Calculated properties

With collision-limit rate theory on PBE0-D3(BJ)//ωB97X-D3(BJ), we obtain for the gas-phase reaction CuCl + HCOOH → Cu(HCOO) + HCl (remark: the same calculation in ωB97M-V missed its lab check on rates; no saddle was found, and the real rate may be far lower; the pair may be trapped as a complex) a log10 rate constant (upper bound, cm3 molecule-1 s-1, 100 °C, high-P limit) of -16.6, a log10 rate constant (upper bound, cm3 molecule-1 s-1, 200 °C, high-P limit) of -15.2, a log10 rate constant (upper bound, cm3 molecule-1 s-1, 300 °C, high-P limit) of -14.2 and a log10 rate constant (upper bound, cm3 molecule-1 s-1, 400 °C, high-P limit) of -13.5.
With collision theory for hard spheres 5 Å across, we obtain for the gas-phase reaction Zr(N(CH3)2)4 + Si(OH)(NH2)3 → Zr(OSi(NH2)3)(N(CH3)2)3 + HN(CH3)2 (second reactant: a molecular model of a silanol on nitride; surface modeled: silicon nitride) (remark: not checked against measurements; no saddle was found, and the real rate may be far lower; a second search found a slower path, over a saddle) a log10 rate constant (upper bound, cm3 molecule-1 s-1, 100 °C, high-P limit) of -9.6, a log10 rate constant (upper bound, cm3 molecule-1 s-1, 200 °C, high-P limit) of -9.5, a log10 rate constant (upper bound, cm3 molecule-1 s-1, 300 °C, high-P limit) of -9.5 and a log10 rate constant (upper bound, cm3 molecule-1 s-1, 400 °C, high-P limit) of -9.4.
Calculations on the gas-phase ligand-exchange reaction HfF4 + AlI3 → HfF3I + AlFI2 with collision-limit rate theory on PW6B95-D3(BJ)//ωB97X-D3(BJ) (remark: not checked against measurements; no saddle was found, and the real rate may be far lower; the pair may be trapped as a complex) yield a log10 rate constant (upper bound, cm3 molecule-1 s-1, 100 °C, high-P limit) of -9.9, a log10 rate constant (upper bound, cm3 molecule-1 s-1, 200 °C, high-P limit) of -9.8, a log10 rate constant (upper bound, cm3 molecule-1 s-1, 300 °C, high-P limit) of -9.7 and a log10 rate constant (upper bound, cm3 molecule-1 s-1, 400 °C, high-P limit) of -9.7.
With collision-limit rate theory on PBE0-D3(BJ)//ωB97X-D3(BJ), we obtain for the gas-phase ligand-exchange reaction Ta(CH3)3Cl2 + Al(CH3)3 → Ta(CH3)4Cl + Al(CH3)2Cl (remark: not checked against measurements; no saddle was found, and the real rate may be far lower) a log10 rate constant (upper bound, cm3 molecule-1 s-1, 100 °C, high-P limit) of -12.0, a log10 rate constant (upper bound, cm3 molecule-1 s-1, 200 °C, high-P limit) of -11.2, a log10 rate constant (upper bound, cm3 molecule-1 s-1, 300 °C, high-P limit) of -10.6 and a log10 rate constant (upper bound, cm3 molecule-1 s-1, 400 °C, high-P limit) of -10.2.
Calculations on the gas-phase ligand exchange Mo(N(CH3)2)4 + Al(CH3)2Cl → Mo(N(CH3)2)3Cl + Al(N(CH3)2)(CH3)2 with collision-limit rate theory on r2SCAN-D4//ωB97X-D3(BJ) (remark: not checked against measurements; no saddle was found, and the real rate may be far lower) yield a log10 rate constant (upper bound, cm3 molecule-1 s-1, 100 °C, high-P limit) of -10.3, a log10 rate constant (upper bound, cm3 molecule-1 s-1, 200 °C, high-P limit) of -10.1, a log10 rate constant (upper bound, cm3 molecule-1 s-1, 300 °C, high-P limit) of -9.9 and a log10 rate constant (upper bound, cm3 molecule-1 s-1, 400 °C, high-P limit) of -9.8.
With collision-limit rate theory on ωB97M-V//ωB97X-D3(BJ), we obtain for the gas-phase ligand-exchange reaction TiI4 + BH3 → TiHI3 + BH2I (remark: not checked against measurements; no saddle was found, and the real rate may be far lower) a log10 rate constant (upper bound, cm3 molecule-1 s-1, 100 °C, high-P limit) of -19.1, a log10 rate constant (upper bound, cm3 molecule-1 s-1, 200 °C, high-P limit) of -16.5, a log10 rate constant (upper bound, cm3 molecule-1 s-1, 300 °C, high-P limit) of -14.8 and a log10 rate constant (upper bound, cm3 molecule-1 s-1, 400 °C, high-P limit) of -13.6.
Calculations on the gas-phase reaction Al(CH3)2Cl + H2O2 → Al(CH3)2(OOH) + HCl with collision-limit rate theory on r2SCAN-D4//ωB97X-D3(BJ) (remark: the same calculation in ωB97M-V missed its lab check on rates; no saddle was found, and the real rate may be far lower) yield a log10 rate constant (upper bound, cm3 molecule-1 s-1, 100 °C, high-P limit) of -12.6, a log10 rate constant (upper bound, cm3 molecule-1 s-1, 200 °C, high-P limit) of -12.1, a log10 rate constant (upper bound, cm3 molecule-1 s-1, 300 °C, high-P limit) of -11.7 and a log10 rate constant (upper bound, cm3 molecule-1 s-1, 400 °C, high-P limit) of -11.5.
Calculations on the gas-phase reaction SnCl2 + CH3OH → Sn(CH3O)Cl + HCl with collision-limit rate theory on ωB97M-V//ωB97X-D3(BJ) (remark: this method missed its lab check on rates; no saddle was found, and the real rate may be far lower) yield a log10 rate constant (upper bound, cm3 molecule-1 s-1, 100 °C, high-P limit) of -17.0, a log10 rate constant (upper bound, cm3 molecule-1 s-1, 200 °C, high-P limit) of -15.5, a log10 rate constant (upper bound, cm3 molecule-1 s-1, 300 °C, high-P limit) of -14.6 and a log10 rate constant (upper bound, cm3 molecule-1 s-1, 400 °C, high-P limit) of -13.9.
With collision-limit rate theory on r2SCAN-D4//ωB97X-D3(BJ), we obtain for the gas-phase protolysis Al(CH3CH(CH3)O)(CH3)2 + N2H4 → Al(NH2NH)(CH3)2 + CH3CH(CH3)OH (remark: the same calculation in ωB97M-V missed its lab check on rates; no saddle was found, and the real rate may be far lower) a log10 rate constant (upper bound, cm3 molecule-1 s-1, 100 °C, high-P limit) of -15.3, a log10 rate constant (upper bound, cm3 molecule-1 s-1, 200 °C, high-P limit) of -13.9, a log10 rate constant (upper bound, cm3 molecule-1 s-1, 300 °C, high-P limit) of -12.9 and a log10 rate constant (upper bound, cm3 molecule-1 s-1, 400 °C, high-P limit) of -12.2.
With collision-limit rate theory on r2SCAN-D4//ωB97X-D3(BJ), we obtain for the gas-phase ligand exchange Al(CH3)2Cl + BH3 → AlH(CH3)Cl + BH2CH3 (remark: not checked against measurements; no saddle was found, and the real rate may be far lower; the pair may be trapped as a complex) a log10 rate constant (upper bound, cm3 molecule-1 s-1, 100 °C, high-P limit) of -9.2, a log10 rate constant (upper bound, cm3 molecule-1 s-1, 200 °C, high-P limit) of -9.2, a log10 rate constant (upper bound, cm3 molecule-1 s-1, 300 °C, high-P limit) of -9.1 and a log10 rate constant (upper bound, cm3 molecule-1 s-1, 400 °C, high-P limit) of -9.1.
Calculations on the gas-phase ligand-exchange reaction AlF3 + AlCl3 → AlClF2 + AlCl2F with collision-limit rate theory on ωB97M-V//ωB97X-D3(BJ) (remark: not checked against measurements; no saddle was found, and the real rate may be far lower; the pair may be trapped as a complex) yield a log10 rate constant (upper bound, cm3 molecule-1 s-1, 100 °C, high-P limit) of -9.5, a log10 rate constant (upper bound, cm3 molecule-1 s-1, 200 °C, high-P limit) of -9.5, a log10 rate constant (upper bound, cm3 molecule-1 s-1, 300 °C, high-P limit) of -9.5 and a log10 rate constant (upper bound, cm3 molecule-1 s-1, 400 °C, high-P limit) of -9.4.
Calculations on the gas-phase ligand-exchange reaction ZrF4 + Zn(C2H5)2 → Zr(C2H5)F3 + Zn(C2H5)F with collision-limit rate theory on ωB97M-V//ωB97X-D3(BJ) (remark: not checked against measurements; no saddle was found, and the real rate may be far lower) yield a log10 rate constant (upper bound, cm3 molecule-1 s-1, 100 °C, high-P limit) of -22.8, a log10 rate constant (upper bound, cm3 molecule-1 s-1, 200 °C, high-P limit) of -19.8, a log10 rate constant (upper bound, cm3 molecule-1 s-1, 300 °C, high-P limit) of -17.7 and a log10 rate constant (upper bound, cm3 molecule-1 s-1, 400 °C, high-P limit) of -16.3.
Calculations on the gas-phase ligand-exchange reaction MoI4 + AlH3 → MoHI3 + AlH2I with collision theory for hard spheres 5 Å across (remark: not checked against measurements; no saddle was found, and the real rate may be far lower) yield a log10 rate constant (upper bound, cm3 molecule-1 s-1, 100 °C, high-P limit) of -9.4, a log10 rate constant (upper bound, cm3 molecule-1 s-1, 200 °C, high-P limit) of -9.3, a log10 rate constant (upper bound, cm3 molecule-1 s-1, 300 °C, high-P limit) of -9.3 and a log10 rate constant (upper bound, cm3 molecule-1 s-1, 400 °C, high-P limit) of -9.3.
Calculations on the gas-phase reaction Ru(C2H5)Cp(CO)2 + Si(O)(OSiH3)3 → Ru(CH3CH)Cp(CO)2 + Si(OH)(OSiH3)3 (second reactant: a molecular model of a non-bridging oxygen, which is an Si-O radical; surface modeled: silica) with collision theory for hard spheres 5 Å across (remark: not checked against measurements; no saddle was found, and the real rate may be far lower; one step's saddle wasn't found in DFT) yield a log10 rate constant (upper bound, cm3 molecule-1 s-1, 100 °C, high-P limit) of -9.7, a log10 rate constant (upper bound, cm3 molecule-1 s-1, 200 °C, high-P limit) of -9.6, a log10 rate constant (upper bound, cm3 molecule-1 s-1, 300 °C, high-P limit) of -9.6 and a log10 rate constant (upper bound, cm3 molecule-1 s-1, 400 °C, high-P limit) of -9.5.
Calculations on the gas-phase oxidative addition Rh(C2H4)(acac) + HCl → RhH(C2H4)(acac)Cl (acac: acetylacetonate) with collision theory for hard spheres 5 Å across (remark: not checked against measurements; no saddle was found, and the real rate may be far lower; may be far slower at low pressure) yield a log10 rate constant (upper bound, cm3 molecule-1 s-1, 100 °C, high-P limit) of -9.4, a log10 rate constant (upper bound, cm3 molecule-1 s-1, 200 °C, high-P limit) of -9.4, a log10 rate constant (upper bound, cm3 molecule-1 s-1, 300 °C, high-P limit) of -9.3 and a log10 rate constant (upper bound, cm3 molecule-1 s-1, 400 °C, high-P limit) of -9.3.
With collision theory for hard spheres 5 Å across, we obtain for TiF4 + Al(N(CH3)2)3 → Ti(N(CH3)2)F3 + Al(N(CH3)2)2F (ligand exchange, gas phase) (remark: not checked against measurements; no saddle was found, and the real rate may be far lower; the pair may be trapped as a complex) a log10 rate constant (upper bound, cm3 molecule-1 s-1, 100 °C, high-P limit) of -9.6, a log10 rate constant (upper bound, cm3 molecule-1 s-1, 200 °C, high-P limit) of -9.5, a log10 rate constant (upper bound, cm3 molecule-1 s-1, 300 °C, high-P limit) of -9.5 and a log10 rate constant (upper bound, cm3 molecule-1 s-1, 400 °C, high-P limit) of -9.4.
Calculations on the gas-phase reaction ScCl3 + H2O2 → Sc(OOH)Cl2 + HCl with collision-limit rate theory on PBE0-D3(BJ)//ωB97X-D3(BJ) (remark: the same calculation in ωB97M-V missed its lab check on rates; no saddle was found, and the real rate may be far lower) yield a log10 rate constant (upper bound, cm3 molecule-1 s-1, 100 °C, high-P limit) of -9.4, a log10 rate constant (upper bound, cm3 molecule-1 s-1, 200 °C, high-P limit) of -9.4, a log10 rate constant (upper bound, cm3 molecule-1 s-1, 300 °C, high-P limit) of -9.4 and a log10 rate constant (upper bound, cm3 molecule-1 s-1, 400 °C, high-P limit) of -9.4.
With collision theory for hard spheres 5 Å across, we obtain for the gas-phase oxidative addition Mo(CH2CHCH2)Cp(CO) + HI → MoH(CH2CHCH2)CpI(CO) (remark: not checked against measurements; no saddle was found, and the real rate may be far lower; may be far slower at low pressure) a log10 rate constant (upper bound, cm3 molecule-1 s-1, 100 °C, high-P limit) of -9.6, a log10 rate constant (upper bound, cm3 molecule-1 s-1, 200 °C, high-P limit) of -9.6, a log10 rate constant (upper bound, cm3 molecule-1 s-1, 300 °C, high-P limit) of -9.5 and a log10 rate constant (upper bound, cm3 molecule-1 s-1, 400 °C, high-P limit) of -9.5.
Calculations on the gas-phase ligand exchange Zn(C2H5)2 + AlH3 → ZnH(C2H5) + AlH2(C2H5) with collision-limit rate theory on PW6B95-D3(BJ)//ωB97X-D3(BJ) (remark: not checked against measurements; no saddle was found, and the real rate may be far lower) yield a log10 rate constant (upper bound, cm3 molecule-1 s-1, 100 °C, high-P limit) of -9.3, a log10 rate constant (upper bound, cm3 molecule-1 s-1, 200 °C, high-P limit) of -9.3, a log10 rate constant (upper bound, cm3 molecule-1 s-1, 300 °C, high-P limit) of -9.3 and a log10 rate constant (upper bound, cm3 molecule-1 s-1, 400 °C, high-P limit) of -9.2.
Calculations on the gas-phase reaction ScBr3 + N2H4 → Sc(NH2NH)Br2 + HBr with collision-limit rate theory on PBE0-D3(BJ)//ωB97X-D3(BJ) (remark: the same calculation in ωB97M-V missed its lab check on rates; no saddle was found, and the real rate may be far lower; the pair may be trapped as a complex; a second search found a slower path, over a saddle) yield a log10 rate constant (upper bound, cm3 molecule-1 s-1, 100 °C, high-P limit) of -12.8, a log10 rate constant (upper bound, cm3 molecule-1 s-1, 200 °C, high-P limit) of -12.1, a log10 rate constant (upper bound, cm3 molecule-1 s-1, 300 °C, high-P limit) of -11.6 and a log10 rate constant (upper bound, cm3 molecule-1 s-1, 400 °C, high-P limit) of -11.2.
With collision-limit rate theory on CCSD(T)//ωB97X-D3(BJ), we obtain for the gas-phase ligand exchange ScCl3 + Al(C2H5)3 → Sc(C2H5)Cl2 + Al(C2H5)2Cl (remark: not checked against measurements; no saddle was found, and the real rate may be far lower; the pair may be trapped as a complex) a log10 rate constant (upper bound, cm3 molecule-1 s-1, 100 °C, high-P limit) of -11.7, a log10 rate constant (upper bound, cm3 molecule-1 s-1, 200 °C, high-P limit) of -11.0, a log10 rate constant (upper bound, cm3 molecule-1 s-1, 300 °C, high-P limit) of -10.6 and a log10 rate constant (upper bound, cm3 molecule-1 s-1, 400 °C, high-P limit) of -10.3.
Calculations on the gas-phase protolysis AlCl3 + CH3CH(CH3)OH → Al(CH3CH(CH3)O)Cl2 + HCl with collision-limit rate theory on r2SCAN-D4//ωB97X-D3(BJ) (remark: the same calculation in ωB97M-V missed its lab check on rates; no saddle was found, and the real rate may be far lower; the pair may be trapped as a complex) yield a log10 rate constant (upper bound, cm3 molecule-1 s-1, 100 °C, high-P limit) of -12.5, a log10 rate constant (upper bound, cm3 molecule-1 s-1, 200 °C, high-P limit) of -12.2, a log10 rate constant (upper bound, cm3 molecule-1 s-1, 300 °C, high-P limit) of -12.0 and a log10 rate constant (upper bound, cm3 molecule-1 s-1, 400 °C, high-P limit) of -11.8.
With collision-limit rate theory on r2SCAN-D4//ωB97X-D3(BJ), we obtain for the gas-phase ligand exchange ZrCl4 + AlH3 → ZrHCl3 + AlH2Cl (remark: not checked against measurements; no saddle was found, and the real rate may be far lower) a log10 rate constant (upper bound, cm3 molecule-1 s-1, 100 °C, high-P limit) of -13.6, a log10 rate constant (upper bound, cm3 molecule-1 s-1, 200 °C, high-P limit) of -12.3, a log10 rate constant (upper bound, cm3 molecule-1 s-1, 300 °C, high-P limit) of -11.5 and a log10 rate constant (upper bound, cm3 molecule-1 s-1, 400 °C, high-P limit) of -10.9.
Calculations on the bimolecular gas-phase abstraction step CH3 + SiH2I2 → CH3I + SiH2I with collision-limit rate theory on ωB97M-V//ωB97X-D3(BJ) (remark: no saddle was found, and the real rate may be far lower; a second search found a slower path, over a saddle) yield a log10 rate constant (upper bound, cm3 molecule-1 s-1, 100 °C, high-P limit) of -18.3, a log10 rate constant (upper bound, cm3 molecule-1 s-1, 200 °C, high-P limit) of -16.2, a log10 rate constant (upper bound, cm3 molecule-1 s-1, 300 °C, high-P limit) of -14.9 and a log10 rate constant (upper bound, cm3 molecule-1 s-1, 400 °C, high-P limit) of -14.0.
Calculations on the gas-phase oxidative addition CoCp(CO) + HCl → CoHCpCl(CO) with collision-limit rate theory on CCSD(T)//ωB97X-D3(BJ) (remark: the same calculation in ωB97M-V missed its lab check on rates; no saddle was found, and the real rate may be far lower; a large T1 diagnostic; a species has a lower, rearranged form; one step's saddle wasn't found in DFT; needs a change of spin, so may be far slower; may be far slower at low pressure) yield a log10 of the upper limit to the high-pressure rate constant (cm³ molecule⁻¹ s⁻¹) for the singlet pathway at 100 °C of -9.4, a log10 of the upper limit to the high-pressure rate constant (cm³ molecule⁻¹ s⁻¹) for the singlet pathway at 200 °C of -9.3, a log10 of the upper limit to the high-pressure rate constant (cm³ molecule⁻¹ s⁻¹) for the singlet pathway at 300 °C of -9.3 and a log10 of the upper limit to the high-pressure rate constant (cm³ molecule⁻¹ s⁻¹) for the singlet pathway at 400 °C of -9.3.
With collision-limit rate theory on ωB97M-V//ωB97X-D3(BJ), we obtain for the insertion reaction ZrCl4 + SiCl2 → Zr(SiCl3)Cl3 in the gas phase (remark: this method missed its lab check on rates; no saddle was found, and the real rate may be far lower; may be far slower at low pressure; the bond is only partly broken in the product) a log10 rate constant (upper bound, cm3 molecule-1 s-1, 100 °C, high-P limit) of -9.9, a log10 rate constant (upper bound, cm3 molecule-1 s-1, 200 °C, high-P limit) of -10.6, a log10 rate constant (upper bound, cm3 molecule-1 s-1, 300 °C, high-P limit) of -11.2 and a log10 rate constant (upper bound, cm3 molecule-1 s-1, 400 °C, high-P limit) of -11.6.
With collision theory for hard spheres 5 Å across, we obtain for the gas-phase ligand-exchange reaction SnCl2 + Al(CH3)3 → Sn(CH3)Cl + Al(CH3)2Cl (remark: not checked against measurements; no saddle was found, and the real rate may be far lower) a log10 rate constant (upper bound, cm3 molecule-1 s-1, 100 °C, high-P limit) of -9.5, a log10 rate constant (upper bound, cm3 molecule-1 s-1, 200 °C, high-P limit) of -9.5, a log10 rate constant (upper bound, cm3 molecule-1 s-1, 300 °C, high-P limit) of -9.4 and a log10 rate constant (upper bound, cm3 molecule-1 s-1, 400 °C, high-P limit) of -9.4.
Calculations on the gas-phase protolysis ScBr3 + CH3OH → Sc(CH3O)Br2 + HBr with collision-limit rate theory on PBE0-D3(BJ)//ωB97X-D3(BJ) (remark: the same calculation in ωB97M-V missed its lab check on rates; no saddle was found, and the real rate may be far lower; the pair may be trapped as a complex) yield a log10 rate constant (upper bound, cm3 molecule-1 s-1, 100 °C, high-P limit) of -11.1, a log10 rate constant (upper bound, cm3 molecule-1 s-1, 200 °C, high-P limit) of -10.7, a log10 rate constant (upper bound, cm3 molecule-1 s-1, 300 °C, high-P limit) of -10.5 and a log10 rate constant (upper bound, cm3 molecule-1 s-1, 400 °C, high-P limit) of -10.3.
Calculations on the gas-phase protolysis Cu(Me-amd) + CH3OH → Cu(CH3O) + HMe-amd (HMe-amd: N,N'-dimethylacetamidine, Me-amd: N,N'-dimethylacetamidinate) with collision-limit rate theory on PW6B95-D3(BJ)//ωB97X-D3(BJ) (remark: the same calculation in ωB97M-V missed its lab check on rates; no saddle was found, and the real rate may be far lower; the pair may be trapped as a complex) yield a log10 rate constant (upper bound, cm3 molecule-1 s-1, 100 °C, high-P limit) of -16.5, a log10 rate constant (upper bound, cm3 molecule-1 s-1, 200 °C, high-P limit) of -14.8, a log10 rate constant (upper bound, cm3 molecule-1 s-1, 300 °C, high-P limit) of -13.6 and a log10 rate constant (upper bound, cm3 molecule-1 s-1, 400 °C, high-P limit) of -12.8.
With collision-limit rate theory on PW6B95-D3(BJ)//ωB97X-D3(BJ), we obtain for the gas-phase reaction Al(CH3)2Cl + N2H4 → Al(NH2NH)(CH3)2 + HCl (remark: the same calculation in ωB97M-V missed its lab check on rates; no saddle was found, and the real rate may be far lower; the pair may be trapped as a complex; a second search found a slower path, over a saddle) a log10 rate constant (upper bound, cm3 molecule-1 s-1, 100 °C, high-P limit) of -20.7, a log10 rate constant (upper bound, cm3 molecule-1 s-1, 200 °C, high-P limit) of -18.4, a log10 rate constant (upper bound, cm3 molecule-1 s-1, 300 °C, high-P limit) of -16.9 and a log10 rate constant (upper bound, cm3 molecule-1 s-1, 400 °C, high-P limit) of -15.9.
With collision theory for hard spheres 5 Å across, we obtain for the gas-phase ligand-exchange reaction MoCl5 + Al(CH3)3 → Mo(CH3)Cl4 + Al(CH3)2Cl (remark: not checked against measurements; no saddle was found, and the real rate may be far lower) a log10 rate constant (upper bound, cm3 molecule-1 s-1, 100 °C, high-P limit) of -9.5, a log10 rate constant (upper bound, cm3 molecule-1 s-1, 200 °C, high-P limit) of -9.5, a log10 rate constant (upper bound, cm3 molecule-1 s-1, 300 °C, high-P limit) of -9.4 and a log10 rate constant (upper bound, cm3 molecule-1 s-1, 400 °C, high-P limit) of -9.4.
Calculations on the gas-phase reaction HfI4 + SiH3OSiOSiH3 → Hf(SiI(OSiH3)2)I3 (second reactant: a molecular model of a twofold Si, which is a silylene; surface modeled: silica) with collision-limit rate theory on PBE0-D3(BJ)//ωB97X-D3(BJ) (remark: not checked against measurements; no saddle was found, and the real rate may be far lower; the new group bends back onto the metal, which a surface may not allow; one step's saddle wasn't found in DFT; the bond is only partly broken in the product) yield a log10 rate constant (upper bound, cm3 molecule-1 s-1, 100 °C, high-P limit) of -9.7, a log10 rate constant (upper bound, cm3 molecule-1 s-1, 200 °C, high-P limit) of -9.6, a log10 rate constant (upper bound, cm3 molecule-1 s-1, 300 °C, high-P limit) of -9.6 and a log10 rate constant (upper bound, cm3 molecule-1 s-1, 400 °C, high-P limit) of -9.7.